Calculated properties

DFT-HSE06 run on TaVO5 (Pnma), Hf substituting for V, 1 in 4 (remark: doubtful: a hybrid seldom loses a moment, so this one has probably kept a false state from its start) finished: calculated widest gap near the Fermi level = 2.262 eV, calculated gap between filled and empty levels = 0.000 eV, net spin moment of the cell = 0.000 μB, largest spin moment on one atom = 0.222 μB